compound; symmetry; case; theory; ionization energy [eV]
niobium nitride (NbN); I4₁md; (110) facet, 5.1 Å film; r2SCAN meta-GGA; 2.96